crystal	space group	functional	DOS at EF [per eV per atom]
Sc2Ru12Si7	P-6	r2SCAN	0.92
Sr2RuGa2	C2/m	r2SCAN	0.67